Simulation summary

crystal; space group; theory; total magnetic moment per atom [Bohr magnetons per atom]
NaLuO2; R-3m; DFT (r2SCAN); 0.00
FeTi2O5; Cc; r²SCAN+U; 0.00
CaSiB2O6; I4/m; DFT (PBE); 0.00
BeSO4; I-4; DFT (r2SCAN); 0.00
V2Ga; I4/mcm; DFT (PBE); 0.00
Cs4CrAgAs3; Pm; r²SCAN+rVV10; 0.00
LuRhAs; P-62m; DFT (r2SCAN); 0.00
Na6Hg5O8; C2/m; DFT (r2SCAN); 0.00
Zr3AlN; Cmcm; rev-vdW-DF2; 0.00
LiRuSn4; I4/mcm; rev-vdW-DF2; 0.00
Cr(OH)F2·H2O; P21; r²SCAN+U+rVV10; 0.00
Cs2Au2ZnAs2; C2/m; DFT (r2SCAN); 0.00
KAl(CO3)2; R-3; DFT (PBE); 0.00
Ni2Se3S; P21; r²SCAN+rVV10; 0.00
NbTcCl6; C2; r²SCAN+rVV10; 0.00
LaSb(BO3)2; P-1; DFT (PBE); 0.00